CdRhNiSn [F-43m] by PBEsol+DMFT -> computed band gap 0.00 eV
In<sub>6</sub>Al<sub>2</sub>O [Fm-3m], lattice parameters set to Sc<sub>6</sub>Al<sub>2</sub>O values by SevenNet-0 (machine-learned potential) (remark: without LO-TO splitting) -> highest zone-center phonon 376 cm⁻¹
CsSnFBr<sub>2</sub> [P2<sub>1</sub>/m] by BEEF-vdW -> volume 35.5 Å³ per atom
CsLiO [P4/nmm] by PET-OMat-S (machine-learned potential) -> bulk modulus 13 GPa
ScInTe<sub>2</sub> [R-3m] by DFT-PBEsol (remark: without LO-TO splitting) -> highest zone-center phonon 241 cm⁻¹
cupric oxide [P4<sub>2</sub>/mmc], +4.5% biaxial strain parallel to (100), zero out-of-plane strain by DFT-r2SCAN -> lowest optical phonon at the zone centre (negative if imaginary) 171.4 cm⁻¹
Ta6AgAu3 [Amm2] by PET-OMat-S (machine-learned potential) -> bulk modulus 178 GPa
ordered FrTlI<sub>1.5</sub>Br<sub>0.5</sub> [Pm] by DFT-PBEsol -> electron effective mass 0.40 electron masses
Ba<sub>3</sub>NbSn<sub>2</sub>O<sub>9</sub> [P-3m1] by vdW-DF-cx (remark: doubtful: it includes the strain energy of another functional's geometry) -> formation energy -2.61 eV per atom
wurtzite CdS [P63mc], +2% uniaxial strain along [0001], other dimensions held by DFT-r2SCAN -> mean distance to the nearest neighbour 2.560 Å, shortest distance from Cd to its first shell of neighbours 2.560 Å, longest distance from Cd to its first shell of neighbours 2.572 Å
KRhSe2 [R-3m], on the lattice of RbRhSe2 by GW (G₀W₀@HSE06) -> computed smallest direct gap 2.203 eV
PdFeOTe [P4/nmm], at 4.5 GPa by mBEEF (remark: doubtful: it relaxed to a cell whose proportions differ from the given one's by over 8%) -> density of states within about 0.2 eV of the Fermi level 0.444 states/eV per atom, spin polarisation near the Fermi level -34.74 %, largest spin moment on one atom 3.826 μB